First-principles data

amorphous multicomponent oxide with In, Ga and Zn cations in a mole ratio of 3:1:2, O atom (bonded to 2 In and 1 Ga; 3.59 Å from the defect) at interstitial H (charge +1; as a hydroxyl; nearest metals In at 2.5 Å, Zn at 2.5 Å, Zn at 2.5 Å, Ga at 2.7 Å and Ga at 3.0 Å)
functional: DFT-r2SCAN
remark: such values missed their lab check; a learned potential made the glass
quadrupole coupling C_Q of ¹⁷O: 5.87 MHz
field-gradient asymmetry η: 0.87

gas-phase dissociative electron attachment e⁻ + SiMe2Cl2 → SiMeCl2⁻ + CH3
functional: CCSD(T)//ωB97X-D3(BJ)
remark: not checked against measurements
thermochemical threshold energy at 0 K: 1.77 eV

Br substituting for one Si atom at a depth of 1.4 Å in Si-terminated RhSi(011) (MnP structure), crystal axes b, a, c in order of increasing length
functional: r2SCAN+rVV10 on rescaled rev-vdW-DF2 geometries
remark: the same calculation in rev-vdW-DF2 missed its lab check on pure metals; metastable, as the impurity lies over 1 eV lower away from the site
substitution energy (Br taken from gaseous HBr minus ½ H2, Si returned to solid Si): 3.23 eV

free-standing (100) slab of nonpolar orthorhombic (Pbcn) Hf₀.₅Zr₀.₅O₂ with 6 cation layers, layered order with alternate Hf and Zr planes, 4.9 × 5.7 × 5.2 Å reference cell for indices, +3% biaxial lattice strain, no surface passivation
functional: HSE06 on r2SCAN+rVV10 geometries
remark: this method missed its lab check; the k-mesh can miss a band edge
ionisation energy (from the bulk band edge, mean of both faces): 8.70 eV

Al(CH₃)₂I* on Al-terminated Al₃Ti(110)
functional: detailed balance with unit sticking on r2SCAN+rVV10//rev-vdW-DF2
remark: the same calculation in rev-vdW-DF2 missed its lab check on binding energies; an adsorbate has partly split; some starts fell apart, so it may be short-lived
log10 of the desorption rate constant in s⁻¹ (200 °C): 3.8
log10 of the desorption rate constant in s⁻¹ (300 °C): 6.2
log10 of the desorption rate constant in s⁻¹ (400 °C): 7.8

Cl substituting for Ti at the (113) twin boundary in C54 TiSi2, most stable site, one solute atom per 0.72 nm², with a the shortest axis and c the longest
functional: DFT-r2SCAN
shortest Cl-Ti distance from the solute: 2.45 Å
shortest Cl-Si distance from the solute: 2.65 Å
Bader charge of the Cl solute: -0.74 e
Voronoi volume of the Cl solute: 18.2 Å³

MoCl₅ + SiH₄ → Mo(SiH₃)Cl₄ + HCl (silylation, gas phase)
functional: transition-state theory with Eckart tunneling on ωB97M-V//ωB97X-D3(BJ) (ωB97X-V for some structures)
remark: not checked against measurements
log10 of the reaction probability per collision (100 °C, high-pressure limit): -15.8
log10 of the reaction probability per collision (200 °C, high-pressure limit): -13.4
log10 of the reaction probability per collision (300 °C, high-pressure limit): -11.7
log10 of the reaction probability per collision (400 °C, high-pressure limit): -10.5

non-crystalline In-Zn oxide of metal composition In:Zn = 1:1, Zn atom (bonded to 4 O; 3.79 Å from the defect) at interstitial H (charge -1; as H on metal; nearest metals Zn at 1.7 Å, In at 1.9 Å, Zn at 2.5 Å, Zn at 3.2 Å and In at 3.3 Å)
functional: DFT-r2SCAN
remark: such values missed their lab check; a learned potential made the glass; usually not the lowest form at this charge
quadrupole coupling C_Q of ⁶⁷Zn: -21.6 MHz
field-gradient asymmetry η: 0.36

the gas-phase reaction Ge(iBu)Cl3 → GeHCl3 + Me2C=CH2
functional: ωB97M-V//PBE0-D3(BJ)
remark: not checked against measurements
reaction enthalpy at 298 K: 123.4 kJ/mol
Gibbs energy of reaction at 298 K and 1 bar: 75 kJ/mol
Gibbs energy of reaction at 500 K and 1 bar: 39 kJ/mol
Gibbs energy of reaction at 700 K and 1 bar: 3 kJ/mol

bare Ru(0001), C atom (bonded to H and 2 C, and to Ru of the surface; one of 4 alike) of intact adsorbed benzotriazole, coverage 0.99 per nm²
functional: r2SCAN on r2SCAN+rVV10 geometries
Bader charge of C (ground state): -0.05 e
Bader charge of C (with the core hole, counting its charge): -1.13 e
adsorbate's gain of Bader electrons with the core hole (which overstates the charge transfer): 0.87
range of the initial-state C 1s shifts over the like atoms (highest less lowest): 0.28 eV

tetragonal PbTiO₃(001) film (space group P4mm) between two short-circuited SrO-terminated SrRuO₃(001) electrodes, 17 cation planes thick, ending in TiO2, cubic perovskite SrRuO3 strained to fit the film, abrupt single-domain model, with Al in place of all the outermost cations at its top interface, polarized toward the top interface, reached by spontaneous reversal from the opposite polarity
functional: PBEsol with a finer k-mesh on r2SCAN+rVV10 geometries
remark: the same calculation in HSE06 missed its lab check; sensitive to spin; carriers spilled into the film in r2SCAN+rVV10, so barriers and fields reflect a pinned band edge, not the interface
electron barrier (interface that the polarization points away from): 1.63 eV
electron barrier (interface that the polarization points toward): 0.76 eV
hole barrier (interface that the polarization points away from): 0.03 eV
hole barrier (interface that the polarization points toward): 0.90 eV

hydroxylated (1̄11) surface of monoclinic HfO₂ with 2.3 terminal and 2.3 bridging OH groups per nm², C atom (bonded to O and Mo, and to O of the surface) of intact adsorbed Mo(CO)6, adsorption density 0.76 nm⁻²
functional: PBEsol ΔSCF on r2SCAN+rVV10 geometries
remark: not checked against measurements; a bond of the surface opens; less sure, as electrons probably drifted into a level that the hole pulls down
core-level C 1s binding-energy shift (relative to C bonded to O and Mo in gaseous hexacarbonylmolybdenum): -1.24 eV

an O vacancy in amorphous In-Ga-Zn oxide (In:Ga:Zn = 1:2:1), mean over samples
functional: DD-PBE0
remark: a learned potential made the glass; not checked against measurements
transition level below conduction band (+2/0, between each charge's most stable site): 0.36 eV

first transition state in the aqueous cleavage of the Si-N bond of Si(NH2)2(OH)-N(SiH3)2 (a cluster model of silicon nitride) by F⁻, 3 further explicit waters, etchant at 1 mol/L, associative path; at this point: Si-F forms
functional: ωB97M-V/SMD//B3LYP-D4
Si-N Wiberg bond order (bond to the leaving group): 0.64
intrinsic atomic orbital charge on the central Si: 1.76 e
intrinsic atomic orbital charge on the leaving N: -1.33 e
Si-F Wiberg bond order (forming bond): 0.21

shorted thin-film capacitor of wurtzite-structured AlN(0001) with Al-terminated NiAl(001) as top and bottom electrodes, ferroelectric: 8 cation layers, single domain, electrodes: CsCl-type NiAl strained to the ferroelectric, interfaces: abrupt
functional: PBEsol on r2SCAN+rVV10 geometries
remark: the same calculation in r2SCAN+rVV10 missed its lab check; the electrode is strained by up to 6.0%; includes any change in the interface's bonding
change in the electron barrier on polarization switching (pointing away from the electrode minus toward it): -0.86 eV

initially bare cubic TaN(100), after adsorbing 5.2 Cl per nm², 0.77 nm² cell
functional: r2SCAN+rVV10
remark: r2SCAN+rVV10's magnetism here may be an artefact; the starting surface has a lower form
number of broken back bonds in the cell: 0.0

hydrogenated amorphous carbon (a-C:H) with 36% H (modelled as C96H54), one Xe atom, at one cell's lowest site, centred 2.62 Å from the nearest atom of the undisturbed glass, closest contact Xe to H 2.72 Å
functional: rev-vdW-DF2 on r2SCAN+rVV10 geometries
remark: not checked against measurements; the glass is a bond-switching model
solution energy (from the free gas, negative if bound): -0.17 eV

diamond-cubic germanium (Fd3̄m, No. 227), copper interstitial (Cuᵢ), defects of charge +1, ignoring scattering from mobile carriers
functional: HSE06 (partly with r2SCAN force constants) + T-matrix and Boltzmann transport
remark: the same calculation in r2SCAN missed its lab check on dopants that give free carriers; rough, as an atom is too loosely held to be harmonic; rough, as it relaxed to another structure than r2SCAN's; that move may be an artifact of one k-point
lattice thermal conductivity at 300 K (1e17 defects/cm³): 66.3 W/(m K)
lattice thermal conductivity at 300 K (1e18 defects/cm³): 64.9 W/(m K)
lattice thermal conductivity at 300 K (1e19 defects/cm³): 57.2 W/(m K)
lattice thermal conductivity at 300 K (1e20 defects/cm³): 38.2 W/(m K)
lattice thermal conductivity at 300 K (1e21 defects/cm³): 17.6 W/(m K)

amorphous InGaZnO4 (cooled at 3 K/ps), Ga atom (with a share of the trapped electrons; neighbours O at 1.93, 2.02, 2.04 and 2.09 Å; nearest metal In at 2.76 Å; 3.01 Å from the defect) at interstitial H (charge -1; as a hydroxyl; nearest metals Zn at 2.3 Å, Zn at 2.5 Å, In at 2.6 Å, In at 2.6 Å and Ga at 3.0 Å)
functional: LAK on r2SCAN geometries
remark: such values missed their lab check; a learned potential made the glass; it may ionize in a larger cell; metals trap two of the electrons, and in HSE06 such forms are almost never as stable as charge +1
quadrupole coupling C_Q of ⁷¹Ga: -15.9 MHz
field-gradient asymmetry η: 0.64

quartz (silica) (P3₂21, No. 154), hafnium–hydrogen complex (Hf(Si)–Hᵢ), charge 0, spin 1/2, about C1 symmetry, nucleus: Hf with 4 O at 1.91 to 1.93 Å and 1 H at 2.34 Å, part of the defect, 2.34 Å from the atom with the most spin
functional: r2SCAN on HSE06 geometries
remark: this charge is never the stable one
net spin on the atom (in its Voronoi cell): 0.007 electrons

single Nb atom on freestanding pristine monolayer 1H-NbS₂, at the transition state for crossing the sheet
functional: rev-vdW-DF2
distance from the sheet's mid-plane: 0.46 Å
Bader charge of Nb: 1.39 e
Hirshfeld moment of Nb: 0.00 μB
net spin moment: 0 μB
shortest Nb-S distance: 2.33 Å
shortest Nb-Nb distance: 2.68 Å

•C≡C3 dangling-bond defect centered on a top-layer Si site near the SiO₂/4H-SiC{0001} interface (model 4), 0.9 Å into the 4H-SiC from interface 1, the Si face, (0001), of 4H-SiC against SiO2, total charge 0, reaction: C-H + H2O → C-OH + H2
functional: RPBE
remark: one path at one site in one model; the products have a lower arrangement; not checked against measurements
energy of the final state relative to the neutral passivated site alone and H2O in the gas: 3.72 eV

amorphous In-Ga-Zn oxide (In:Ga:Zn = 4:2:3), O atom (bonded to 1 In, 2 Ga and 1 Zn; to 2 In and 2 Ga without the defect; 3.77 Å from the defect) at interstitial H (charge -1; as a hydroxyl; nearest metals Ga at 2.4 Å, Zn at 2.6 Å, Zn at 2.8 Å, In at 2.9 Å and Ga at 3.0 Å)
functional: DFT-r2SCAN
remark: such values missed their lab check; a learned potential made the glass; metals trap two of the electrons, and in HSE06 such forms are almost never as stable as charge +1
quadrupole coupling C_Q of ¹⁷O: -3.82 MHz
field-gradient asymmetry η: 0.72

interstitial H in amorphous In-Ga-Zn oxide (In:Ga:Zn = 2:1:1), 171-atom sample no. 1
functional: DFT-r2SCAN
remark: a learned potential made the glass; not checked against measurements; the RPA puts such levels lower in energy
transition level below conduction band (+1/-1, between each charge's most stable site, counting only the hydride at -1): -1.09 eV
transition level below conduction band (+1/-1, between each charge's most stable site): -0.76 eV

CH₃C(CH₂)NCHC* on Si-terminated CoSi₂(111)
functional: optB88-vdW//rev-vdW-DF2
remark: the same calculation in rev-vdW-DF2 missed its lab check
formation energy (against CH4(g), NH3(g) and H2(g)): 5.85 eV

reaction OH(g) → O(g) + H(g)
functional: CCSD(T)//ωB97X-D3(BJ)
remark: not checked against measurements
bond dissociation energy at 0 K: 4.34 eV

KNbO₃ with the perovskite structure, unstressed R3m structure, pseudo-cubic axes ordered a ≤ b ≤ c
functional: DFT-PBEsol
remark: not checked against measurements; one mode may be slightly unstable
mean polar displacement of Nb along a: 0.103 Å
mean polar displacement of Nb along b: 0.103 Å
mean polar displacement of Nb along c: 0.103 Å

In–Ir pair (neutral atoms, isolated), energies in the center-of-mass system, collision at zero impact parameter, lowest state found
functional: scalar-relativistic LDA
remark: not checked against measurements
distance of closest approach (at 300 eV): 0.990 Å
distance of closest approach (at 1000 eV): 0.746 Å
distance of closest approach (at 3000 eV): 0.551 Å

Ti₅Si₃ (pentatitanium trisilicide) (P6₃/mcm, No. 193), tantalum-on-silicon substitution (Ta(Si))
functional: DFT-r2SCAN
remark: not checked against measurements
solution energy (against bulk Ta and bulk Si): 3.71 eV

gaseous Ir(C2H4)⁺, triplet, cation of: (ethylene)iridium
functional: B2GP-PLYP-D3(BJ)//ωB97X-D3(BJ)
remark: the singlet is spin-contaminated, so the true gap is probably about twice this
electronic energy of the singlet relative to the triplet: 0.27 eV

gas-phase dissociative electron attachment e⁻ + SiCl3(OtBu) → SiCl2(OtBu)⁻ + Cl
functional: r2SCAN-D4//ωB97X-D3(BJ)
remark: not checked against measurements
thermochemical threshold energy at 0 K: 2.47 eV

gaseous tris(diethylamido)aluminium (Al(NEt2)3), Al atom (bonded to 3 N), isolated gas-phase molecule
functional: r2SCAN ΔSCF on r2SCAN+rVV10 geometries
remark: its lab check passed, but lacked some of these elements
core-level Al 2p3/2 binding-energy shift (relative to Al bonded to 3 Cl in gaseous AlCl3): -4.15 eV
initial-state part of the Al 2p3/2 shift (relative to Al bonded to 3 Cl in gaseous AlCl3): -3.67 eV
final-state (screening) part of the Al 2p3/2 shift (relative to Al bonded to 3 Cl in gaseous AlCl3): -0.48 eV